Simulation summary

With r²SCAN, we obtain for a Si vacancy with added H near the interface of Si3N4 on Si(001) (1.2 Å into the Si from interface 1) (remark: one site in one model; one charge is only metastable; the passivant doesn't stay bonded at the defect; includes a wider rearrangement of the stack; its rebonding leaves an atom further out short of a bond; its depth differs with its charge; the same calculation in HSE06 missed its lab check) an energy of the +1/-1 charge transition level above the valence-band maximum of silicon of -0.55 eV and an energy of the 0/-1 charge transition level above the valence-band maximum of silicon of -1.15 eV.
With r²SCAN, we obtain for (111)-twinned MnP-type NiSi with Ni replaced by P at the twin boundary (2.63 solute atoms per nm²) a nearest-neighbour P–Ni spacing (minimum) of 2.24 Å, a nearest-neighbour P–Si spacing (minimum) of 2.37 Å, a phosphorus solute charge by Bader partitioning of -0.92 e and a Δδn (normal expansion, relative to clean GB) of 0.27 Å.
Calculations on O vacancy in amorphous Ga–Sn–O with a cation ratio Ga:Sn of 1:1 (mean over sites, Fermi level at the conduction band minimum, against ½O2) with HSE (remark: a learned potential made the glass; not checked against measurements; some of its traps are shallow in r2SCAN, and may ionise in a larger cell; at some sites another trap is over 1 eV lower) yield a ΔEf (charge 0) of 3.17 eV.
Calculations on the band of the antisymmetric deformation of CH3 bonded to three Mo (mixed with the umbrella of CH3 bonded to three Mo; the lower in wavenumber of 2 such; one mode per cell) at the reacting site after the step InMe3 → InMe2* + Me* on bare Mo(110) (1.1 nm² cell) with r²SCAN+rVV10 (remark: such values missed their lab check in r2SCAN+rVV10; the product may have lower forms) yield a harmonic frequency of 1282 1/cm and a harmonic wavenumber ν̃ of the deuterated analogue (D instead of H) of 943 1/cm.
Calculations on gaseous Cu(MeCp) (name: (methylcyclopentadienyl)copper) with ωB97M-V//ωB97X-D3(BJ) (remark: not checked against measurements) yield an adiabatic IE of 7.21 eV.
Calculations on substitutional Co solute on the Nb site at a coherent (112) twin boundary in Nb (Im-3m) (after sliding sideways from the ideal structure) with r²SCAN (remark: not checked against measurements) yield an E_seg at the site nearest the fault plane, negative for binding of 0.071 eV and a minimum segregation energy among sites near the fault, negative if attractive of 0.018 eV.
With r²SCAN molecular dynamics, we obtain for the recoil ejection of InF from the surface of initially bare amorphous InGaZnO4, then modified (O replaced by 2 F: 7.7 per nm²) (kick along the outward normal to the group InF as a whole with ligands that it shared with its neighbours, which has 2 In-O, 3 In-F and 1 F-Zn bonds to the surface and whose In lies 1.78 Å below the highest atom, 1.16 nm² cell at 0 K, one trajectory after a recoil of 9.486 eV, the departing fragment being the kicked atoms with any ligands that hung on them, less any that have broken away) (remark: may be off, as the trajectory didn't conserve energy well; a learned potential made the glass) a spin moment integrated in the departing fragment's atomic spheres at 157.57 fs of 0.00 μ_B, a spin moment integrated in the departing fragment's atomic spheres at 214.37 fs of 0.00 μ_B and a spin moment integrated in the departing fragment's atomic spheres at 289.99 fs of 0.00 μ_B.
With HSE06 ΔSCF, we obtain for an O atom (bonded to 2 Al at 1.76 Å and 1 In at 2.15 Å; 4.3 Å from the defect's centre; 1.3 Å into the amorphous Al2O3 from the interface) at an In dangling bond (backed by two P and one O) (charge 0; spin moment 1 μB; 0.4 Å into the InP from the interface) in a stack of Al2O3 on In-terminated InP(001) (remark: atoms' shifts narrowly missed their lab check; one small model of the interface; the mean of any spin-split line) a change in the same atom's O 1s binding energy on introducing the defect of 0.04 eV.
Calculations on antipolar orthorhombic (Pbca) HfO2 co-doped with 9.38 cat.% Y and 9.38 cat.% V (stress-free, one quasi-random Hf26Y3V3O64 cell) with r²SCAN+rVV10 (remark: not checked against measurements) yield an energy above the polar orthorhombic phase (Pca2_1) of 9.9 meV per formula unit.
With r²SCAN, we obtain for an O atom (bonded to 1 In, 1 Ga and 2 Zn; 3.85 Å from the defect) at interstitial H (charge -1; as a hydroxyl; nearest metals Zn at 2.3 Å, Zn at 2.5 Å, Ga at 2.6 Å, Ga at 2.6 Å and Zn at 2.7 Å) in amorphous In-Ga-Zn oxide (In:Ga:Zn = 1:3:6) (remark: such values missed their lab check; a learned potential made the glass; it may ionize in a larger cell; metals trap two of the electrons, and in HSE06 such forms are almost never as stable as charge +1) a nuclear quadrupole coupling constant C_Q of ¹⁷O of 2.57 MHz and a quadrupole asymmetry parameter η of 0.79.
With r²SCAN-D4/SMD//B3LYP-D4, we obtain for the aqueous cleavage of the Si-Br bond of Si(SiH3)3-Br (a cluster model of silicon after a halogen's etch) by F⁻ (2 further explicit waters, etchant at 1 mol/L, associative path) (remark: this method missed its lab check; no saddle was found, so a constrained structure stands in for it; in ωB97M-V/SMD it lies below a neighboring minimum, so is no barrier from that side) a G(TS1) − G(separated reactants) for Si–F formation at 25 °C of 24.2 kJ mol⁻¹.
Calculations on platinum diffusion by exchange with a vacancy in CoSi2 (Fm-3m) (starting from Pt on Si's site and a vacancy of Si, whose lowest pair has Pt moved to Co's site) with r²SCAN (remark: a structure wasn't relaxed in its final electronic state) yield a Bader charge of Pt in the lowest-energy configuration of -1.51 e, a magnetic moment of Pt in the lowest-energy state of 0 μ_B, a relaxation volume in the lowest-energy state of -5.3 Å³, a minimum Pt-Si distance in the ground state of 2.41 Å and a minimum Pt-Co distance in the ground state of 2.57 Å.
Calculations on dissociation of adsorbed CH3CCHCCH into CH2CCHCCH* and H* on Al-terminated NiAl(100) with RPBE//rev-vdW-DF2 yield a forward barrier Ea,fwd, referenced to the adsorbed reactant of 1.02 eV.
Calculations on a Cl atom (bonded to La of the surface; accepting 4 H bonds from O) of reacted SiCl4 (split into Cl3Si (on O) and Cl (on La)) on hydroxylated (0001) slab of hexagonal La2O3 (OH coverage: 10.0 nm⁻²) (coverage 0.83 per nm²) with r²SCAN on r²SCAN+rVV10 geometries (remark: one of several forms of this termination; the surface is metastable, as it has a lower form; other products may be lower; a little less sure, as it converged slowly) yield a final-state Bader charge of Cl, including the core-hole charge of 0.01 e and a gain in QTAIM electron population of the adsorbate due to the core hole (exaggerates the charge transfer) of 0.18.
With HSE, we obtain for tantalum in an interstitial position in ordered AlSb0.5As0.5 (P-4m2) (an ordered alloy) (remark: a lower state may be missing; spin-orbit coupling matters here, and is left out; less sure for a partly filled d or f shell; this method missed its lab check) an ε(2+/+) − Ev of 0.75 eV, an Ec − ε(2+/+) of 0.59 eV, an ε(+/0) − Ev of 1.18 eV and an Ec − ε(+/0) of 0.16 eV.
Calculations on a substitutional lithium atom in Ta (P4_2/mnm) (the lowest of the inequivalent sites) with r²SCAN (remark: not checked against measurements) yield a heat of solution of Li from bulk lithium of 1.64 eV.
With ωB97M-V/SMD//B3LYP-D4 with 12 explicit outer waters, we obtain for [Zr(C2O4)2(OH)(H2O)3]- (solvent: water) (dodecahedral, singlet, ligand bound by 4 carboxyl O; ligand, in any protonation state: oxalate) a total charge on the outer waters from IAO population analysis of -0.01 e.
With harmonic transition-state theory on RPBE//rev-vdW-DF2, we obtain for the reaction Rh(MeCp)(chd)* → Rh(cyclo[CH2CHCHCHCHCH])(MeCp)* + H* on Rh(111) precovered with 7.6 O per nm² (1.57 nm² cell, chd: 1,3-cyclohexadiene) (remark: the layer has a lower arrangement that the search missed; the layer rearranges into a higher form than its reference, and a lower one may exist; the search may have missed a lower arrangement of the layer; any barrier to entering the layer is left out; may be too fast, as any rise to the separated fragments isn't counted) a log10(sr) at 300 °C, with sr the reactive sticking coefficient without blocking by the layer of -12.7.
Calculations on beryllium and zirconium co-doped zinc blende AlN, 16.7 at.% Be and 16.7 at.% Zr on the cation sublattice (stress-free, one quasi-random Al32Be8Zr8N48 cell) with r²SCAN+rVV10 (remark: the same calculation in HSE06 missed its lab check) yield a calculated energy band gap (counting any defect levels) of 2.75 eV.
Calculations on an Al atom (bonded to 2 C and Cl) of gaseous chlorodimethylaluminium (AlMe2Cl) (isolated molecule) with all-electron r²SCAN ΔSCF on r²SCAN+rVV10 geometries (remark: its lab check passed, but lacked some of these elements) yield a ΔEB(Al 2p3/2) relative to Al bound to 3 Cl in AlCl3(g) of -2.12 eV.
With r²SCAN, we obtain for a Ga atom (bonded to 4 O; 3.88 Å from the defect) at an O vacancy (charge +2; the missing O was bonded to 3 Ga; nearest metals Ga at 1.8 Å, Ga at 2.3 Å, Ga at 2.4 Å, Ga at 2.5 Å and In at 3.5 Å) in In-Ga-O in the amorphous phase (In:Ga at. ratio 1:5) (remark: such values missed their lab check; a learned potential made the glass) a NQCC C_Q for Ga-71 of 29.5 MHz and a quadrupole asymmetry parameter η of 0.59.
With r²SCAN, we obtain for Sn on Zn's site in zinc-blende ZnS (F-43m) (charge +2, atom: Zn with 4 S at 2.30 to 2.44 Å, 3.9 Å from the defect) a net Bader charge on Zn in the ground state of 0.94 e and a change in Zn Bader charge relative to the perfect crystal of 0.00 e.
With LAK on r²SCAN geometries, we obtain for InGaZnO4 (R3m) doped with niobium to 7.7×10²⁰ atoms/cm³ (6.25% of the indium sites) (crystal with Ga and Zn in separate layers, periodic array of neutral dopants, at the undoped r2SCAN lattice, site symmetry 3m, no spin-orbit coupling) (remark: the same calculation in HSE06 missed its lab check; another form is close in energy, and other methods may prefer it) a height of the Fermi level above the valence band top of 2.963 eV, an energy upshift ΔE of the fundamental absorption edge of 0.993 eV, an electron Drude effective mass of 0.407 m_e and a bare free-carrier plasmon energy of 1.61 eV.
Calculations on fluorinated anatase TiO2(001), with 4.7 terminal F per nm², after adsorbing 3.1 HF per nm² (1.28 nm² cell) with rev-vdW-DF2//r²SCAN+rVV10 (remark: a rebuilt layer, which a real surface needn't reach) yield a ΔV_vac relative to the unmodified surface, referenced to the bulk-like potential in the slab interior of -0.59 eV.
With r²SCAN+rVV10//rev-vdW-DF2, we obtain for the reaction 5/2 Zr(CH3O)(MeCp)2(CH3)(g) + Si2Cl6(g) → ZrSi2(s) + 3/2 ZrCl4(g) + 5 cyclo[C(CH2)CHCHCHCH](g) + 5/4 C2H2(g) + 5/2 CO(g) + 35/4 H2(g) (remark: this method missed its lab check, putting depositions too far uphill) a reaction energy (electronic) of 20.04 eV, a Gibbs reaction energy at 200 °C, all gases at 1 bar each of 7.46 eV, a Gibbs reaction energy at 300 °C, all gases at 1 bar each of 5.32 eV and a Gibbs reaction energy at 400 °C, all gases at 1 bar each of 3.18 eV.
Calculations on an H atom (of a hydroxyl; nearest O at 0.973 and 2.31 Å; its O has Ga at 2.10 Å (which has 5 O), In at 2.14 Å (5 O), In at 2.33 Å (6 O)) at interstitial H (charge -1; as a hydroxyl; nearest metals Ga at 2.6 Å, In at 2.7 Å, In at 2.8 Å, In at 3.0 Å and In at 3.4 Å) in non-crystalline In–Ga–Zn oxide with [In]:[Ga]:[Zn] = 3:2:1 with r²SCAN (remark: such values missed their lab check, which had only other elements; a learned potential made the glass; it may ionize in a larger cell; metals trap two of the electrons, and in HSE06 such forms are almost never as stable as charge +1) yield a C_Q (e²qQ/h) of ²H of 0.274 MHz and a quadrupole asymmetry parameter η of 0.03.
Calculations on the band of the torsion of CH3 bonded to N (the 3rd highest in wavenumber of 3 such; one mode per cell) at the reacting site after the step SiMe2(NMe2)2 → SiMe2(NMe2)* + NMe2* on bare monoclinic HfO2 (-111) slab (1.3 nm² cell) with r²SCAN+rVV10 (remark: such values missed their lab check in r2SCAN+rVV10; the product may have lower forms; less sure, as it couples to atoms that were held) yield a harmonic frequency of 303 1/cm.
With LAK on r²SCAN geometries, we obtain for a Ga atom (bonded to 4 O; to 5 O without the defect; 3.69 Å from the defect) at an O vacancy with one H 3.9 Å away (charge -1; as H on metal; the missing O was bonded to 2 Ga and 2 Zn; the metals nearest to the vacant site are Ga at 1.4 Å, Ga at 1.7 Å, Ga at 2.1 Å, Ga at 3.0 Å and Ga at 3.6 Å) in Ga-Zn-O in the amorphous phase (Ga:Zn at. ratio 5:1) (remark: such values missed their lab check; a learned potential made the glass; metals trap two of the electrons) a NQCC C_Q for Ga-71 of -18.5 MHz.
Calculations on interstitial H near the interface of Si3N4 on the polar faces of GaN (3.7 Å into the GaN from interface 1, the Ga face, (0001), of GaN against Si3N4, bonded to 1 N at charge +1, bonded to 2 Ga at charge -1, Fermi level at the VBM of GaN, against H2 molecules) with r²SCAN (remark: one site in one model; the H stays a proton, with its electrons on the stack's own atoms; not checked against measurements) yield a ΔEf, charge state 0 of 2.42 eV.
Calculations on scandium-doped InP (F-43m) with a dopant concentration of 3.1×10²⁰ atoms/cm³ (1.56% of the indium replaced) (periodic array of neutral dopants, at the undoped r2SCAN+rVV10 lattice, no spin-orbit coupling) with TASK on r²SCAN geometries (remark: not checked against measurements) yield a M_rms·V_cell for dopant scattering of electrons (q = 0.93 Å⁻¹, states 0.88 eV from Ec) of 110 eV Å³.
With harmonic transition-state theory on rev-vdW-DF2, we obtain for the reaction SiH3CH3* → CH3* + SiH3* on Si-terminated tetragonal WSi2(112) precovered with 12.9 O per nm² (1.24 nm² cell) (remark: this method missed its lab check on clean surfaces' barriers; the surface itself rearranges; the layer rearranges into a higher form than its reference, and a lower one may exist; may include a further rebuilding of the surface) a log10 of the forward rate constant in s⁻¹ at 200 °C of -25.2, a log10 of the forward rate constant in s⁻¹ at 300 °C of -18.7, a log10 of the forward rate constant in s⁻¹ at 400 °C of -14.2, a log10 of the reverse reaction rate per site in s⁻¹ at unit coverages and 300 °C of -17.2 and a log10(sr) at 300 °C, with sr the reactive sticking coefficient without blocking by the layer of -29.8.
With r²SCAN molecular dynamics, we obtain for one impact of a neutral 50 eV Ar atom on pristine Cu(111) (incident at 75° from the normal, on a line that passes 1.68 Å from Cu at the top and 0.98 Å from Cu at the top, slab at 0 K) (remark: the error in the total energy is over a tenth of the energy lost; one trajectory, not a mean) a residual kinetic energy of the retained atoms when the run ends at 210 fs of 0.69 eV, a ΔPE at the last time step (210 fs) of 0.67 eV and a total energy absorbed by the damping that represents the bulk at the final time of 210 fs of 0.58 eV.